Computed values

The etch step *AuCl2 + *Cl → AuCl3(g) (the Au is an adatom, and takes Cl from the terrace) on Au(111) with a terrace Cl density of 5.2 per nm² (1.16 nm² surface cell) was studied in rev-vdW-DF2//r2SCAN+rVV10 (remark: not checked against measurements; the saddle may be that of another motion), where its activation barrier equals 0.78 eV, its reverse activation energy from the adsorbed products equals 0.19 eV and its effective activation energy Ea,eff (largest uphill climb from any state to a later one, desorption included) equals 3.03 eV. Within ωB97M-V//r2SCAN+rVV10 with a CCSD(T) cluster correction, the reaction O-H* + SiMe3(NMe2) → O-SiMe2(NMe2)* + CH4 (first ligand exchange) on non-crystalline SiO₂ with 4.1 surface OH per nm² (1.45 nm² surface cell) (remark: r2SCAN+rVV10 missed its lab check on barriers; a higher saddle may lie on the way; a lower path may exist; one patch of a glass that a learned potential made) is found to have a forward reaction barrier from the adsorbed state of 1.96 eV, an apparent barrier referenced to separated reactants of 0.87 eV, a reverse activation energy from the adsorbed products of 3.02 eV and a maximum uphill energy along the full pathway through desorption, from any state to any later one of 1.96 eV.